At the DFT (PBEsol) level, a (100) slab of Ga$_2$IrRuLa (I-4m2) (8.7 Å film) shows a surface energy of 1.80 J/m². According to DFT (PBEsol), the (10-10) surface of Zr2Ni4GaSb (P-3m1) (7.1 Å film) has a surface energy of 2.35 J/m². At the GAM level, a (110) slab of orthorhombic TaLaO$_4$ (3.8 Å film) (remark: doubtful: it includes the strain energy of another functional's geometry) shows a surface energy of 0.58 J/m². At the r²SCAN+D3(BJ)-ATM+SOC level, the (100) surface of Sc5AsSe5 (C2/m) (5.7 Å film) (remark: doubtful: it includes the strain energy of another functional's geometry) shows a surface energy of 1.52 J/m². At the BEEF-vdW level, a (110) slab of Al$_5$Rh$_4$Ru (P4/mmm) (6.3 Å film) (remark: doubtful: it includes the strain energy of another functional's geometry) shows a surface energy of 2.09 J/m². At the vdW-DF-C09 level, a (001) slab of perovskite CrCaO$_3$ (10.5 Å film) (remark: not the ground state; doubtful: it includes the strain energy of another functional's geometry) shows a surface energy of 1.45 J/m². At the HSE06 hybrid DFT level, a (110) slab of Ni$_4$CoFe (Pmm2) (4.0 Å film) (remark: doubtful: it includes the strain energy of another functional's geometry) shows a surface energy of 1.75 J/m². At the r2SCAN meta-GGA level, a (100) slab of CdCaBaPAs (Cmc2$_1$) (6.5 Å film) shows a surface energy of 0.91 J/m².